Simulation summary

Crystal & System & Functional & Remark & Result \\
\hline
hydroxylated anatase TiO2(001), with 4.7 terminal OH per nm² & Cl atom (in ClHOTi; bonded to Ti) of the adsorbed product of the step (O)2TiCl2* + H2O → (O)2TiCl(OH)* + HCl (earlier: TiCl4 binds at O-H and loses Cl as HCl, then the grafted group loses Cl as HCl to another O-H), coverage 0.78 per nm² & PBEsol ΔSCF on r2SCAN+rVV10 geometries & not checked against measurements; the real surface's full reconstruction is left out; the product may have lower forms & core-level Cl 2p3/2 binding-energy shift (relative to Cl bonded to Ti in gaseous TiCl4) -1.83 eV \\
hydroxylated m-ZrO₂(1̄11) at a bridging OH coverage of 4.5 nm⁻² & Cl atom (bonded to Si; accepting an H bond from O) of intact adsorbed Si2Cl6, adsorbate coverage of 0.75 per nm² & PBEsol ΔSCF on r2SCAN+rVV10 geometries & not checked against measurements; partly dissociated, with a bond stretched by over 18%; a bond of the surface opens & core-level Cl 2p3/2 binding-energy shift (relative to Cl bonded to Si in gaseous Si2Cl6) -3.38 eV \\
dehydrated amorphous SiO₂ surface exposing strained silicon atoms and bearing 1.4 free OH groups per square nanometer & Cl atom (bonded to Hf, and to Si of the surface; Cl-Hf 2.69 Å, Cl-surface Si 2.26 Å) of intact adsorbed HfCp2Cl2, adsorbate coverage of 0.69 per nm² & HSE06 ΔSCF on r2SCAN+rVV10 geometries & not checked against measurements; one small patch, and a learned potential made the glass; the surface is metastable, as it has a lower form & core-level Cl 2p3/2 binding-energy shift (relative to Cl bonded to Hf in gaseous HfCp2Cl2) 1.44 eV \\
hydroxylated m-HfO₂(001) at a bridging OH coverage of 7.6 nm⁻² & Cl atom (bonded to Hf of the surface; accepting an H bond from O) of reacted HCl (split into Cl (on Hf) and H (on O)), adsorbate coverage of 0.95 per nm² & r2SCAN ΔSCF on r2SCAN+rVV10 geometries & not checked against measurements; other products may be lower & core-level Cl 2p3/2 binding-energy shift (relative to Cl bonded to H in gaseous HCl) -4.27 eV; initial-state part of the Cl 2p3/2 shift (relative to Cl bonded to H in gaseous HCl) -1.74 eV; final-state (screening) part of the Cl 2p3/2 shift (relative to Cl bonded to H in gaseous HCl) -2.53 eV \\